YAl5N6 (space group P-3m1), on the lattice of YGa5N6 | GW (G₀W₀@PBE) | calculated energy band gap 1.52 eV
AlGa2InO6 (space group R3), -1.2% (0001) biaxial strain | PBEsol | conduction-band effective mass 0.25 m₀
Fe2KSb2 (space group I4/mmm) | PBE | magnetic moment per atom 0.84 Bohr magnetons per atom
HfGe3O8 (space group Cmmm) | RPBE | calculated energy band gap 2.05 eV
KRbBrI (space group P4/mmm), +3.6% (001) biaxial strain | PBE | directional harmonic mean hole mass ⟨1/mh*⟩⁻¹ 1.415 m₀ | energy difference ΔE with respect to the unstrained lattice 8.776 meV/atom | direction-averaged in-plane stress σip (positive for tension) 0.795 GPa
MnCuCl4 (space group Cmmm) | revPBE | mean density of states in a window of roughly ±0.2 eV centred on EF 0.491 states/eV per atom | spin polarisation in the vicinity of the Fermi level 99.90 % | largest local spin magnetic moment μ_spin 4.053 μB
Bi2AgRbO4 (space group C2), lattice parameters set to RbKBi2O4 values | PBE+D4 | calculated minimum direct band gap 1.418 eV
Mg2PBr (space group R3m) | vdW-DF-cx (remark: doubtful) | directional harmonic mean hole mass ⟨1/mh*⟩⁻¹ 0.396 m₀
L21 Zn2CuAu | PBEsol+D3(BJ) | mean density of states in a window of roughly ±0.2 eV centred on EF 0.245 states/eV per atom | Fermi velocity averaged over the Fermi surface 13.61 10⁵ m/s
WSiC2 (space group P3m1), [11-20] axis strained uniaxially by +0.5% | LDA | mean density of states in a window of roughly ±0.2 eV centred on EF 0.337 states/eV per atom
Mg3Al2O6 (space group R3m), at 4 GPa | rigid-ion Morse (force field) | average volume per atom 10.2 Å³ per atom
MoSi3C4 (space group Cm) | MACE-MPA-0 (machine-learned potential) | G_Hill 102.3 GPa | E_VRH 259.2 GPa
NbMo3S8 (space group P-6m2) | r²SCAN+rVV10 (remark: doubtful) | mean density of states in a window of roughly ±0.4 eV centred on EF 0.181 states/eV per atom
TiSnY2O6 (space group R32) | PBEsol | formation energy per atom -2.71 eV atom⁻¹
spinel tricobalt tetraselenide | MACE-MPA-0 (machine-learned potential) | formation energy per atom -0.29 eV atom⁻¹ [expt.: Co0.75Se (alloy, γ): formation enthalpy = -54.5 kJ/mol, or -0.323 eV/atom (298.15 K, recalculated from 700 K with estimated heat capacity, electrochemical cell EMF)]
antifluorite potassium hexachlororhenate | PBEsol | density ρ 3.421 g/cm3 | mean NN distance 2.591 Å | cell parameter a 9.748 Å | mean distance between the rhenium site and the 6 closest atoms 2.346 Å [expt.: density = 3.34 g/cm³, a = 9.795 Å (K2PtCl6 type, 120 K)]